1. CHNH2 adsorbed on N-terminated ε-TaN(10-11): rev-vdW-DF2 shortest bond from adsorbate C to surface Ta 2.23 Å, shortest bond from adsorbate N to surface Ta 2.19 Å, C-H bond length within the adsorbate 1.10 Å, C-N bond length within the adsorbate 1.48 Å, N-H bond length within the adsorbate 1.02 Å